Simulation summary

* ZnAs2O4 (space group P21/c), holes: r2SCAN+SOC Seebeck coefficient at 600 K and a carrier concentration of 1e+18 cm⁻³ 773 uV/K, Seebeck coefficient at 600 K and a carrier concentration of 1e+19 cm⁻³ 575 uV/K, Seebeck coefficient at 600 K and a carrier concentration of 1e+20 cm⁻³ 377 uV/K, Seebeck coefficient at 600 K and a carrier concentration of 1e+21 cm⁻³ 181 uV/K
* LaRuGe (space group P4/nmm): DFT-r2SCAN Δ_SC 0.25 meV, spread in the pairing gap Δ 46 %, superconducting London penetration depth 76 nm, superconducting coherence length 170 nm, phonon-enhanced Sommerfeld coefficient 9.7 mJ/(K² mol of formula units), N(E_F) for both spins 0.87 per eV per atom
* MgV2O6 (space group Amm2): DFT-r2SCAN average on-site force constant of Mg 169 N/m, average on-site force constant of V 657 N/m, average on-site force constant of O 266 N/m
* Cu6WSiS8 (space group P63mc), at 300 K: DFT-r2SCAN κ_ph ∥ a 5.7 W/(m·K), lattice thermal conductivity along the b axis 5.7 W/(m·K), c-axis phonon thermal conductivity k_ph 5.3 W/(m·K)
* CaSc2O4 (space group Cmcm), p-type carriers: HSE06+SOC Seebeck coefficient at room temperature and a carrier concentration of 1e+18 cm⁻³ 638 uV/K, Seebeck coefficient at room temperature and a carrier concentration of 1e+19 cm⁻³ 440 uV/K, Seebeck coefficient at room temperature and a carrier concentration of 1e+20 cm⁻³ 244 uV/K, Seebeck coefficient at room temperature and a carrier concentration of 1e+21 cm⁻³ 79 uV/K
* Ca3Gd4O9 (space group R3): r2SCAN and HSE06 strongest infrared line wavenumber 338 cm^-1, IR intensity of the most intense mode 3485 km/mol, total infrared intensity 13103 km/mol, frequency of the highest polar LO mode 644 cm^-1
* MgIrTaO6 (space group P42nm), T = 300 K: DFT-r2SCAN a-axis lattice thermal conductivity of a single 100 nm grain 5.7 W/(m·K), lattice thermal conductivity along the b axis within a single 100 nm grain 5.7 W/(m·K), lattice thermal conductivity κ_L of an individual 100 nm crystallite along the c axis 4.6 W/(m·K)
* Mn2Ti3O8 (space group C2/m): r2SCAN+U shortest Ti–O bond length 1.89 Å, shortest Mn–O bond length 2.14 Å
* C8H11NO7 (space group P-1): r2SCAN and r2SCAN+rVV10 ε_s 5.8
* tetragonal KN3 (space group I4/mcm), electrons: r2SCAN+SOC maximum power factor per unit relaxation time (PF/τ) at room temperature 8.0 ×10¹⁰ W/(m K² s), maximum power factor per unit relaxation time (PF/τ) at 600 K 27 ×10¹⁰ W/(m K² s), maximum power factor per unit relaxation time (PF/τ) at 900 K 43 ×10¹⁰ W/(m K² s)
* Cu2O (space group Fd-3m): DFT-HSE06 clamped-ion dielectric permittivity ε(∞) 2.72, refractive index n 1.65, refractive index anisotropy (Δn) 0.000, optical reflectivity at photon energies below E_g 0.060, electronic polarizability α_e 6.38 Å³ per formula unit; vs lab value: Cu2O (Pn-3m): electronic permittivity = 6.46; Cu2O (cuprite, Pn-3m): refractive index = 2.848 (single crystal, at 589 nm)
* ZnS2 (space group Pa-3), holes: r2SCAN+SOC Seebeck coefficient at room temperature and a carrier concentration of 1e+18 cm⁻³ 549 uV/K, Seebeck coefficient at room temperature and a carrier concentration of 1e+19 cm⁻³ 352 uV/K, Seebeck coefficient at room temperature and a carrier concentration of 1e+20 cm⁻³ 166 uV/K, Seebeck coefficient at room temperature and a carrier concentration of 1e+21 cm⁻³ 46 uV/K
* ullmannite-type IrSbSe (space group P213), T = 300 K: DFT-r2SCAN lattice thermal conductivity 16 W/(m·K), monoisotopic lattice thermal conductivity 16 W/(m·K), lattice thermal conductivity including grain-boundary scattering (100 nm grains) 7.4 W/(m·K), lattice thermal diffusivity α_L 8.2 mm²/s, C_V/V 1.94 MJ/(m³ K), heat-capacity-weighted mean anharmonic linewidth relative to frequency (%) 0.24
* CuTaF6 (space group R-3), conduction-band electrons: HSE06+SOC (remark: The electrons are so heavy that they may hop rather than move in bands, which the calculation assumes) Seebeck coefficient at 900 K and a carrier concentration of 1e+18 cm⁻³ -893 uV/K, Seebeck coefficient at 900 K and a carrier concentration of 1e+19 cm⁻³ -695 uV/K, Seebeck coefficient at 900 K and a carrier concentration of 1e+20 cm⁻³ -496 uV/K, Seebeck coefficient at 900 K and a carrier concentration of 1e+21 cm⁻³ -296 uV/K
* CaNbO2N (space group Pmc21), conduction-band electrons: r2SCAN+SOC Seebeck coefficient at room temperature and a carrier concentration of 1e+18 cm⁻³ -644 uV/K, Seebeck coefficient at room temperature and a carrier concentration of 1e+19 cm⁻³ -447 uV/K, Seebeck coefficient at room temperature and a carrier concentration of 1e+20 cm⁻³ -259 uV/K, Seebeck coefficient at room temperature and a carrier concentration of 1e+21 cm⁻³ -102 uV/K
* CaPtSi (space group P213), p-type carriers: r2SCAN+SOC (remark: The undoped crystal's own electrons and holes change the coefficient by 10 μV/K or more up to 10²¹ per cm³ at 300 K, up to 10²¹ at 600 K and up to 10²¹ at 900 K, and the second set's often at heavier doping and lower temperature too. Those values hang on the overlap, and on giving electrons and holes the same relaxation time. HSE06 gives these bands no gap) Seebeck coefficient at 900 K and a carrier concentration of 1e+18 cm⁻³ 23 uV/K, Seebeck coefficient at 900 K and a carrier concentration of 1e+19 cm⁻³ 23 uV/K, Seebeck coefficient at 900 K and a carrier concentration of 1e+20 cm⁻³ 23 uV/K, Seebeck coefficient at 900 K and a carrier concentration of 1e+21 cm⁻³ 23 uV/K